Simulation summary

r2SCAN gives the (111) surface of Co6BSn2 (Fm-3m) (8.6 Å film) (remark: doubtful) a magnetic moment of 0.81 μ_B/atom.